Calculated properties

crystal, space group, case, theory, remark, result
non-crystalline SiO₂ with 4.1 surface OH groups per square nanometer, -, "reaction [C2H3O2]* + Ru(cymene)(chd) → [C2H3O2]Ru(cymene)* + chd (Ru(cymene)(chd) = (1,3-cyclohexadiene)(p-cymene)ruthenium) at a full inhibitor layer of acetic acid (bound by AcOH + OH* → C2H3O2* + H2O; 3.4 per nm²), less one molecule per cell,, 1.45 nm² cell, gas at 10 Pa", transition-state theory on r2SCAN+rVV10, "not checked against measurements; from a constrained structure, not a true saddle; one patch of a glass that a learned potential made; the slab has a lower form; the true top may be higher; with estimated vibrations", "log10 of the net rate per site in s⁻¹, ignoring competing reactions (150 °C) -29.6; log10 of the net rate per site in s⁻¹, ignoring competing reactions (250 °C) -24.4; log10 of the net rate per site in s⁻¹, ignoring competing reactions (350 °C) -20.9"
antipolar orthorhombic (Pbca) ZrO2 with Ge on 12.5% of the cation sites, -, "stress-free, one quasi-random Zr28Ge4O64 cell", DFT-PBEsol, not checked against measurements; the monoclinic phase is strongly distorted, energy relative to the monoclinic phase 69.2 meV per formula unit
zinc-blende carborundum, -, "selenium replacing carbon, charge +2, no free-carrier scattering", r2SCAN + T-matrix and Boltzmann transport, this method missed its lab check on dopants that give free carriers; the defect's scattering is probably a little low; may not be converged in the phonon mesh, lattice thermal conductivity at 300 K (1e17 defects/cm³) 502 W/(m K); lattice thermal conductivity at 300 K (1e18 defects/cm³) 481 W/(m K); lattice thermal conductivity at 300 K (1e19 defects/cm³) 389 W/(m K); lattice thermal conductivity at 300 K (1e20 defects/cm³) 216 W/(m K)
bare Mo(110), -, "C atom (bonded to H, 2 C and Ru; one of 4 alike) of intact adsorbed tricarbonyl(1,3-cyclohexadiene)ruthenium, coverage 0.89 per nm²", r2SCAN on r2SCAN+rVV10 geometries, -, Bader charge of C (ground state) -0.12 e; range of the initial-state C 1s shifts over the like atoms (highest less lowest) 0.45 eV
gas-phase ion-pair formation e⁻ + AlBr3(NHMe2) → AlBr2(NHMe2)⁺ + Br⁻ + e⁻, -, -, r2SCAN-D4//ωB97X-D3(BJ), not checked against measurements, thermochemical threshold energy at 0 K 7.12 eV
S at the Σ9 (111)/(-1-15)[1-10] asymmetric tilt grain boundary in fcc Cu, -, "substituting for Cu, 3.01 solute atoms per nm²", LAK + Landauer transport, the same calculation in r2SCAN missed its lab check on pure metals' clean boundaries; a lower structure may exist; may not be converged, specific resistance added to the clean boundary's 0.237 fΩ m²; specific resistance 0.383 fΩ m²; mean electron reflection probability (incident from the (111) grain) 29.6 %; mean electron reflection probability (incident from the (-1-15) grain) 30.4 %; Landauer conductance per area 0.7842 ×10¹⁵ S/m²
beta-Si3N4, P63/m, "S on N's site, charge -2, spin 1/2, on the N site with 3 Si at a mean 1.74 Å, about C1 symmetry, nucleus: N with 3 Si at 1.71 to 1.80 Å, 1.8 Å from the atom with the most spin", DFT-HSE06, this charge is never the stable one, principal ¹⁴N hyperfine value (smallest in size) 41.1 MHz; principal ¹⁴N hyperfine value (middle in size) 41.7 MHz; principal ¹⁴N hyperfine value (largest in size) 50.5 MHz; core-polarization part of the isotropic ¹⁴N hyperfine coupling -1.93 MHz
gas-phase reaction Bi(tBu)Cl2 → BiCl2 + tBu, -, -, a collision-limit estimate on PBE0-D3(BJ), not checked against measurements, log10 of an upper bound on the high-pressure rate constant in s⁻¹ (200 °C) 0.3; log10 of an upper bound on the high-pressure rate constant in s⁻¹ (300 °C) 3.8; log10 of an upper bound on the high-pressure rate constant in s⁻¹ (400 °C) 6.1
reaction Ru(C2H5)Cp(CO)2(g) + CH3OH(g) → Ru(s) + 7/2 C2H4(g) + 3 CO(g), -, -, optB88-vdW//rev-vdW-DF2, "this method missed its lab check, putting depositions too far uphill", electronic reaction energy 3.90 eV; reaction free energy with each gas at 1 bar (200 °C) 0.20 eV; reaction free energy with each gas at 1 bar (300 °C) -0.49 eV; reaction free energy with each gas at 1 bar (400 °C) -1.17 eV
"Co(acac)2 adsorbed on hydroxylated α-Al2O3(0001), with 15.3 bridging OH per nm²", -, "coverage 0.73 per nm², intact", r2SCAN+rVV10, -, deformation energy of the surface 0.24 eV; deformation energy of the adsorbate 0.81 eV; interaction energy of the deformed adsorbate and surface -2.85 eV; nonlocal dispersion term of the adsorption energy -0.89 eV
"Si(100)-(2×1) with two H atoms per dimer, one at each end", -, "C atom (in C2H5O; bonded to 2 H, O and C) of reacted MeCHO (turned into C2H5O (with H from the slab, on Si)), coverage 0.85 per nm²", PBEsol ΔSCF on r2SCAN+rVV10 geometries, other products may be lower, "core-level C 1s binding energy (from the vacuum level of the adsorbate-free surface, calibrated to one measured line) 290.83 eV"
amorphous InGaZnO4 of low density (4.75 g/cm³), -, "O atom (bonded to 3 In; 3.12 Å from the defect) at an O vacancy holding one H (charge +1; as H on metal; the missing O was bonded to 2 In, 1 Ga and 1 Zn; nearest metals Zn at 2.1 Å, Ga at 2.2 Å, In at 2.6 Å, In at 2.7 Å and Ga at 3.3 Å)", DFT-r2SCAN, such values missed their lab check; a learned potential made the glass, quadrupole coupling C_Q of ¹⁷O 5.25 MHz; field-gradient asymmetry η 0.62
short-circuited capacitor of tetragonal P4mm PbTiO₃(001) with Ni-terminated NiAl(001) electrodes, -, "17 cation planes thick, ending in TiO2, CsCl-type NiAl strained to fit the film, abrupt single-domain model, planes counted from the interface that the polarization points away from", r2SCAN+rVV10, not checked against measurements, density of states at the Fermi level in cation plane 7 2.1e-05 per eV per cation; density of states at the Fermi level in cation plane 8 7.3e-05 per eV per cation; density of states at the Fermi level in cation plane 9 0.0018 per eV per cation; density of states at the Fermi level in cation plane 10 0.00067 per eV per cation; density of states at the Fermi level in cation plane 11 0.066 per eV per cation; density of states at the Fermi level in cation plane 12 0.0027 per eV per cation
initially clean diamond(100)-(2×1) with symmetric dimers after adsorption of 23.7 H atoms per nm², -, 1.01 nm² cell, r2SCAN+rVV10, "a rebuilt layer, which a real surface needn't reach; r2SCAN+rVV10's magnetism here may be an artefact", mean Bader charge before the modification (lifted surface C bonded to 3 H of the added atoms) -0.04 e; mean Bader charge after the modification (lifted surface C bonded to 3 H of the added atoms) 0.03 e
gaseous Al2Cl6, -, name: aluminium trichloride dimer, PBE0-D3(BJ)//ωB97X-D3(BJ), not checked against measurements, adiabatic electron affinity (the anion is rearranged) 1.77 eV; anion vertical detachment energy (the anion is rearranged) 4.89 eV
gas-phase dissociative ionization e⁻ + iPrNH2 → NHiPr⁺ (rearranged) + H + 2 e⁻, -, parent molecule: isopropylamine, B2GP-PLYP-D3(BJ)//ωB97X-D3(BJ), this method's mean absolute error is over its lab check's limit, thermochemical threshold energy at 0 K 8.96 eV
"reaction in which OH⁻, accompanied by N(CH₃)₄⁺, splits the Si–N bond of the silicon nitride model fragment SiF₃-N(SiH₃)₂ in an aqueous medium", -, "3 further explicit waters, etchant at 1 mol/L, its parts already together, associative path", ωB97M-V/SMD//B3LYP-D4, this method missed its lab check, "Gibbs energy of the reactant complex relative to the separated reactants (25 °C) 23.8 kJ/mol; Gibbs energy of the intermediate relative to the separated reactants (adduct, 25 °C) -87.3 kJ/mol; Gibbs energy of the second transition state relative to the separated reactants (Si-N breaks and 2 H transfers, 25 °C) -1.2 kJ/mol; Gibbs energy of the product complex relative to the separated reactants (25 °C) -108.4 kJ/mol"
ZnTe, F-43m, "Na on Zn's site at the intrinsic stacking fault on (111), charge -1", HSE06 on r2SCAN geometries, not checked against measurements, "segregation energy (on the site nearest the fault plane, negative if bound, from the side of the polar fault on which the guest's energy is lower) -0.040 eV"
fcc Rh(111) / Pd3Si-terminated Fe2P-type Pd2Si(0001) junction, -, "listed from the bottom up, matched at 16:3 surface cells, strained by up to 2.1%, each crystal's close-packed rows turned from the last one's by 21°", DFT-PBEsol, the same calculation in r2SCAN missed its lab check; an idealized interface; a lower structure may exist, work of adhesion (between the lower Rh and the upper Pd2Si) 3.43 J/m²
gas-phase ion-pair formation e⁻ + WOCl4(PMe3) → WOCl4⁻ + PMe3⁺ + e⁻, -, -, ωB97M-V//ωB97X-D3(BJ), not checked against measurements, thermochemical threshold energy at 0 K 5.00 eV
gaseous GaCl2(OH2)⁻, -, "singlet, in loosely held pieces, anion of: aquadichlorogallium", ωB97X-D3(BJ), -, Hirshfeld charge on the Ga atom -0.01 e; Hirshfeld charge on each Cl atom -0.42 e
hexagonal LaZn₅, P6/mmm, r2SCAN structure, PBEsol + Boltzmann transport with a constant relaxation time, the same calculation in r2SCAN missed its lab check on Hall coefficients for a constant mean free path, ordinary weak-field Hall coefficient at 295 K (negative if electron-like) (field along a) 3.20 ×10⁻¹⁰ m³/C; ordinary weak-field Hall coefficient at 295 K (negative if electron-like) (field along c) 7.57 ×10⁻¹⁰ m³/C; ordinary weak-field Hall coefficient at 295 K (negative if electron-like) (averaged over directions) 4.66 ×10⁻¹⁰ m³/C
"dissociative electron ionisation of an isolated CClBrI₂ molecule into CClI₂⁺, atomic bromine and 2 outgoing electrons", -, -, ωB97M-V//ωB97X-D3(BJ), -, thermochemical threshold energy at 0 K 9.80 eV
"splitting of surface-bound CH₃CHCH₃ into surface-bound CH₃CCH₃ and one hydrogen adatom on the silicon/titanium-terminated (131) face of C54 TiSi₂ (a-axis shortest, c-axis longest)", -, -, harmonic transition-state theory on RPBE//rev-vdW-DF2, -, "log10 of the forward rate constant in s⁻¹ (200 °C) 4.2; log10 of the forward rate constant in s⁻¹ (300 °C) 5.7; log10 of the forward rate constant in s⁻¹ (400 °C) 6.8; log10 of the backward rate constant in s⁻¹ (300 °C, per site at unit coverages) 9.2"